Calculated properties

When a surface O atom (bonded to H and Si, and to Hf of the adsorbate; donating an H bond to O; 0.9 Å below the adsorbate-free surface's top heavy atom) beside reacted Hf(NEtMe)4 (turned into C12H33HfN4 (with H from the slab, on O)) on a-SiO$_2$ functionalized with OH at 4.1 groups/nm² (coverage 0.69 × 10¹⁴ cm⁻²) is calculated with r²SCAN on r²SCAN+rVV10 geometries (remark: one small patch, and a learned potential made the glass; the surface is metastable, as it has a lower form; other products may be lower), the Bader effective charge of oxygen in the ground state is -1.52 e and the final-state partial charge on O from Bader analysis, including the charge of the core hole is -0.94 e.
We ran r²SCAN on r²SCAN+rVV10 geometries on a surface O atom (bonded to Hf, and to Hf of the adsorbate; accepting an H bond from O; level with the adsorbate-free surface's top heavy atom) beside the adsorbed product of the step O-Hf(NMe2)3* + H2O → O-Hf(NMe2)2(OH)* + HNMe2 (earlier: Hf(NMe2)4 binds at O-H and loses NMe2 as HNMe2) on hydroxylated m-HfO$_2$($\bar{1}$11) slab with 2.3 singly coordinated and 2.3 bridge-bonded OH groups per nm² of surface (coverage 0.76 × 10¹⁴ cm⁻²) (remark: the product may have lower forms) and found that its Bader effective charge of oxygen in the ground state is -1.25 e and its final-state partial charge on O from Bader analysis, including the charge of the core hole is -0.75 e.